Computed values

At the r2SCAN + spin-orbit coupling level, RuBi4I2 (I4/m) (remark: The undoped crystal's own electrons and holes change the coefficient by 10 μV/K or more up to 10¹⁹ per cm³ at 600 K and up to 10²⁰ at 900 K, and the second set's often at heavier doping and lower temperature too. Those values, of which some even have their sign reversed, hang on the gap, and on giving electrons and holes the same relaxation time. r2SCAN usually makes a gap too narrow. HSE06 gives these bands a gap of 0.83 eV) shows an undoped thermopower S at 300 K with relaxation time inversely proportional to the DOS of -985 uV/K.
According to r2SCAN + spin-orbit coupling, Sr6P3N (R-3) (remark: The undoped crystal's own electrons and holes change the coefficient by 10 μV/K or more up to 10¹⁸ per cm³ at 900 K, and the second set's often at heavier doping and lower temperature too. Those values hang on the gap, and on giving electrons and holes the same relaxation time. r2SCAN usually makes a gap too narrow; The holes are so heavy that they may hop rather than move in bands, which the calculation assumes) has an undoped thermopower S at 600 K with relaxation time inversely proportional to the DOS of -934 uV/K.
At the r2SCAN + spin-orbit coupling level, Nb2PdS6 (C2/m) (remark: The undoped crystal's own electrons and holes change the coefficient by 10 μV/K or more up to 10²⁰ per cm³ at 300 K, up to 10²⁰ at 600 K and up to 10²¹ at 900 K, and the second set's often at heavier doping and lower temperature too. Those values, of which some even have their sign reversed, hang on the overlap, and on giving electrons and holes the same relaxation time. r2SCAN can close a real gap. HSE06 gives these bands a gap of 0.01 eV) shows an undoped thermopower S at 300 K with relaxation time inversely proportional to the DOS of 9 uV/K.
At the r2SCAN + spin-orbit coupling level, titanium diphosphide (TiP2) (Pnma) (remark: The undoped crystal's own electrons and holes change the coefficient by 10 μV/K or more up to 10²¹ per cm³ at 300 K, up to 10²¹ at 600 K and up to 10²¹ at 900 K, and the second set's often at heavier doping and lower temperature too. Those values, of which some even have their sign reversed, hang on the overlap, and on giving electrons and holes the same relaxation time. r2SCAN can close a real gap) shows an undoped thermopower S at 900 K with relaxation time inversely proportional to the DOS of 16 uV/K.
According to HSE06 + spin-orbit coupling, MgMoN2 (P63/mmc) has an undoped thermopower S at 600 K with relaxation time inversely proportional to the DOS of 891 uV/K.
At the r2SCAN + spin-orbit coupling level, BaSrTiSe4 (P21/m) shows an undoped thermopower S at 900 K with relaxation time inversely proportional to the DOS of 435 uV/K.
At the HSE06 + spin-orbit coupling level, antimony(III) sulfide (Sb2S3) (R-3m) shows an undoped thermopower S at 300 K with relaxation time inversely proportional to the DOS of -906 uV/K.
At the HSE06 + spin-orbit coupling level, BaCa2Te3 (P-3m1) shows an undoped thermopower S at 900 K with relaxation time inversely proportional to the DOS of -9 uV/K.
At the r2SCAN + spin-orbit coupling level, AgPSe3F6 (C2/m) shows an undoped thermopower S at 900 K with relaxation time inversely proportional to the DOS of -21 uV/K.
At the HSE06 + spin-orbit coupling level, Li8Pb3 (R-3m) shows an undoped thermopower S at 300 K with relaxation time inversely proportional to the DOS of -1 uV/K and an undoped thermopower S at 600 K with relaxation time inversely proportional to the DOS of -2 uV/K.
According to r2SCAN + spin-orbit coupling, hexagonal GST147 (remark: The undoped crystal's own electrons and holes change the coefficient by 10 μV/K or more up to 10¹⁸ per cm³ at 300 K, up to 10¹⁹ at 600 K and up to 10²⁰ at 900 K, and the second set's often at heavier doping and lower temperature too. Those values hang on the gap, and on giving electrons and holes the same relaxation time. r2SCAN usually makes a gap too narrow. HSE06 gives these bands a gap of 0.10 eV) has an undoped thermopower S at 600 K with relaxation time inversely proportional to the DOS of 24 uV/K and an undoped thermopower S at 900 K with relaxation time inversely proportional to the DOS of 19 uV/K.
According to HSE06 + spin-orbit coupling, Ag3InAl2Se6 (I-4) has an undoped thermopower S at 900 K with relaxation time inversely proportional to the DOS of -962 uV/K.
At the r2SCAN + spin-orbit coupling level, Ti3O3N2 (Cm) shows an undoped thermopower S at 900 K with relaxation time inversely proportional to the DOS of -982 uV/K.
According to HSE06 + spin-orbit coupling, Sr3SbN (P63/mmc) has an undoped thermopower S at 900 K with relaxation time inversely proportional to the DOS of 624 uV/K.
At the r2SCAN + spin-orbit coupling level, Rh2Se3 (Pbcn) (remark: The undoped crystal's own electrons and holes change the coefficient by 10 μV/K or more up to 10²⁰ per cm³ at 300 K, up to 10²⁰ at 600 K and up to 10²¹ at 900 K, and the second set's often at heavier doping and lower temperature too. Those values, of which some even have their sign reversed, hang on the overlap, and on giving electrons and holes the same relaxation time. r2SCAN can close a real gap) shows an undoped thermopower S at 600 K with relaxation time inversely proportional to the DOS of 6 uV/K.
According to HSE06 + spin-orbit coupling, YPtGe2 (Immm) has an undoped thermopower S at 300 K with relaxation time inversely proportional to the DOS of -2 uV/K and an undoped thermopower S at 600 K with relaxation time inversely proportional to the DOS of 7 uV/K.
At the HSE06 + spin-orbit coupling level, LaAuSb2 (P4/nmm) shows an undoped thermopower S at 300 K with relaxation time inversely proportional to the DOS of -29 uV/K and an undoped thermopower S at 600 K with relaxation time inversely proportional to the DOS of -46 uV/K.
At the HSE06 + spin-orbit coupling level, Cd2OS (I-42d) shows an undoped thermopower S at 900 K with relaxation time inversely proportional to the DOS of -722 uV/K.
At the HSE06 + spin-orbit coupling level, CaYCuSeS2 (Cmcm) shows an undoped thermopower S at 900 K with relaxation time inversely proportional to the DOS of -832 uV/K.
At the r2SCAN + spin-orbit coupling level, SrZn2As2 (P-3m1) (remark: The undoped crystal's own electrons and holes change the coefficient by 10 μV/K or more up to 10¹⁹ per cm³ at 900 K, and the second set's often at heavier doping and lower temperature too. Those values hang on the gap, and on giving electrons and holes the same relaxation time. r2SCAN usually makes a gap too narrow. HSE06 gives these bands a gap of 1.05 eV) shows an undoped thermopower S at 300 K with relaxation time inversely proportional to the DOS of -6 uV/K.
According to r2SCAN + spin-orbit coupling, Sc4Te5S (C2/m) (remark: The undoped crystal's own electrons and holes change the coefficient by 10 μV/K or more up to 10²¹ per cm³ at 300 K, up to 10²¹ at 600 K and up to 10²¹ at 900 K, and the second set's often at heavier doping and lower temperature too. Those values, of which some even have their sign reversed, hang on the overlap, and on giving electrons and holes the same relaxation time. r2SCAN can close a real gap) has an undoped thermopower S at 300 K with relaxation time inversely proportional to the DOS of -10 uV/K.
According to r2SCAN + spin-orbit coupling, La2GaN3 (C2/c) has an undoped thermopower S at 900 K with relaxation time inversely proportional to the DOS of -659 uV/K.
At the r2SCAN + spin-orbit coupling level, SrCa3Si2 (Pmc21) (remark: The undoped crystal's own electrons and holes change the coefficient by 10 μV/K or more up to 10¹⁸ per cm³ at 600 K and up to 10¹⁹ at 900 K, and the second set's often at heavier doping and lower temperature too. Those values, of which some even have their sign reversed, hang on the gap, and on giving electrons and holes the same relaxation time. r2SCAN usually makes a gap too narrow. HSE06 gives these bands a gap of 0.81 eV) shows an undoped thermopower S at 300 K with relaxation time inversely proportional to the DOS of -1013 uV/K.
At the HSE06 + spin-orbit coupling level, Y3WB7 (Cmcm) shows an undoped thermopower S at 300 K with relaxation time inversely proportional to the DOS of 0 uV/K, an undoped thermopower S at 600 K with relaxation time inversely proportional to the DOS of -2 uV/K and an undoped thermopower S at 900 K with relaxation time inversely proportional to the DOS of -9 uV/K.